Simulation summary

At the harmonic transition-state theory on r2SCAN+rVV10//rev-vdW-DF2 level, scission of surface-bound Ti(NH₂)I₄ into surface-bound TiI₄ and NH₂ on the N/Ti termination of TiN(100) (remark: the same calculation in rev-vdW-DF2 missed its lab check on barriers; an adsorbed state has a lower form, perhaps behind a barrier; a lower minimum than the products' lies just after the saddle) shows a log10(k_rev/s⁻¹) at 300 °C, per site at unit coverages of 13.1.
According to ωB97M-V/SMD//B3LYP-D4 with 12 explicit outer waters, the conversion of [TaO(C₂H₄NO₂)(OH)₂(H₂O)] to [TaO(C₂H₄NO₂)₂(OH)(H₂O)] in water with uptake of C₂H₅NO₂ and release of H₂O (ligand, in any protonation state: glycinate) (remark: not checked against measurements, and ωB97M-V/SMD's mean absolute error on binding constants is 1.8 log units) has a logarithm of the equilibrium constant (log_10 K) at 25 °C of 0.3 and a standard-state reaction Gibbs free energy (25 °C) of -1.8 kJ/mol.
According to HSE06 ΔSCF on r2SCAN+rVV10 geometries, a surface N atom (bonded to 3 Si, and to Al of the adsorbate; level with the adsorbate-free surface's top heavy atom) beside intact adsorbed AlMe3 on pristine β-Si₃N₄(0001) (0.67 nm⁻² coverage) (remark: its lab check passed, but had no case like this; the surface is metastable, as it has a lower form; at best metastable, as a reacted form is lower) has a binding energy E_b of the nitrogen 1s level with respect to the vacuum level of the surface without adsorbates (calibrated to one measured line) of 403.96 eV and a N 1s binding energy shift relative to the substrate peak of 1.31 eV.
At the ωB97M-V//r2SCAN+rVV10 level, the reaction C3H7Cl2OSi* + H* → C3H8Cl2OSi at a full inhibitor layer of trichloro(propyl)silane (bound by Si(nPr)Cl3 + H* → SiC3H7Cl2* + HCl; 2.7 per nm²) on a-Al₂O₃ with a surface OH coverage of 7.2 per nm² (in-plane cell area 1.11 nm²) (remark: r2SCAN+rVV10 missed its lab check on layers' densities and losses; one patch of a glass that a learned potential made; the slab has a lower form) shows an E_a of 0.80 eV, a reaction energy excluding product desorption of 0.75 eV, a reaction energy to the separated products of 1.86 eV and a byproduct desorption energy, E_des of 1.12 eV.
At the ωB97M-V//ωB97X-D3(BJ) level, removal of one neutral OH fragment from the free Pb(OH)₄⁻ ion to leave Pb(OH)₃⁻ (remark: not checked against measurements) shows a 0 K dissociation energy of 1.02 eV.
At the rev-vdW-DF2 level, SiC(ads) → C(ads) + Si(ads) on Rh(211) (remark: this method missed its lab check) shows an E_a from the adsorbed reactant of 0.44 eV.
According to ωB97X-D3(BJ), gaseous GaCl2I (name: dichloroiodogallium) has a zero-point energy of 0.093 eV.
According to RPBE//r2SCAN+rVV10, the reaction Cl* + H* → HCl(g) (recombinative desorption) with one atom from each of two neighbouring top atoms that aren't dimerised (SiH-Cl and SiH-H) on otherwise H-covered Si(001)-2×1 at ε∥ = +3.0% (in-plane supercell area 2.51 nm²) (remark: r2SCAN+rVV10 missed its lab check on barriers; a lower path may exist) has an E_a of 2.09 eV and a barrier for the back reaction of the adsorbed products of 1.49 eV.